HSE06@PBE gives a neutral Ga vacancy (3-fold site) in Ga3AsN2 in Cmc21 (36-atom cell) a calculated largest eigenvalue gap in the neighborhood of the Fermi level of 0.760 eV, a calculated gap between the highest occupied and lowest unoccupied levels of 0.542 eV, a cell spin magnetic moment of 0.999 μB and a maximum spin magnetic moment on a single atom of 0.143 μB.
r2SCAN predicts that a (1 0 0)-oriented surface of Ni$_3$Sn in Pmmn (4.3 Å film) has a work function Φ of 4.7 eV.
LDA predicts that an As-on-Te substitution (site 6 of 6) in Mg$_3$Cd$_5$Se$_2$Te$_6$ in Cm (1 in 18) (remark: doubtful) has a cell spin magnetic moment of 0.213 μB and a maximum spin magnetic moment on a single atom of 0.036 μB.
PBEsol gives BaNbS$_3$ in P6$_3$/mmc (remark: doubtful) a near-Fermi-level density of states (DOS, window half-width ≈ 0.4 eV) of 0.289 states/eV per atom.
rVV10 predicts that TiPBr in P3m1 has a V/N of 22 Å³ per atom.
PBE predicts that H$_4$NiPdS$_2$O$_{10}$ in P$\bar{1}$ (remark: doubtful) has a calculated band-gap energy of 1.0 eV.
WC predicts that a (0001) film of Ag$_2$Cu (about 13 Å thick ({111} on the underlying cubic axes)) has a near-Fermi-level density of states (DOS, window half-width ≈ 0.2 eV) of 0.284 states/eV per atom.
PBE gives neutral Li at an interstitial site in MgZnO$_2$ in R3m (under +3% of biaxial strain in the (0001) plane ({111} on the underlying cubic axes), 28-atom cell) a maximum change in position of a host atom of 0.178 Å.
PBEsol gives a (11$\bar{2}$0)-oriented surface of ScAlO$_3$ (scandium orthoaluminate) in R3c (5.1 Å film) an E$_{vac}$ − E$_{VBM}$ of 6.5 eV.
PBEsol predicts that CaY2Se4 in P2/m has a hole effective mass (harmonic mean over directions) of 0.511 mₑ, a G$_{VRH}$ of 29.66 GPa, an aggregate Young's modulus Y (VRH) of 72.81 GPa, a highest Γ-point phonon frequency of the simulation cell of 232.3 cm-1, a ν (Hill average) of 0.227 and a longitudinal wave velocity of the polycrystalline aggregate of 4.266 km/s.
PBE gives a (1 1 0)-oriented surface of YInN$_2$ in P4/mmm (4.8 Å film) a work function Φ of 3.5 eV.
PBEsol predicts that neutral Co on the Ge site in Co$_4$GeSi$_3$ in R3 (32-atom cell) (remark: doubtful: the moment doesn't fit the electron count, so bands are partly filled on this k-mesh) has a cell spin magnetic moment of 4.453 μB and a maximum spin magnetic moment on a single atom of 1.737 μB.
LDA predicts that the (110) surface of L10 NiCu in P4/mmm (6.9 Å film) (remark: doubtful) has a near-Fermi-level density of states (DOS, window half-width ≈ 0.2 eV) of 1.328 states/eV per atom.
r2SCAN predicts that a (10$\bar{1}$1)-oriented surface of NbCo$_6$Ge$_6$ in P6/mmm (7.5 Å film) has a work function Φ of 4.9 eV.
r2SCAN gives Sn$_4$S$_5$Te$_3$ in R3m an incompressibility of 37 GPa.
r2SCAN predicts that a (101) film of CaFe2P2 (about 7 Å thick, with As for the outermost P) has a net spin moment of 0.9 μB per atom.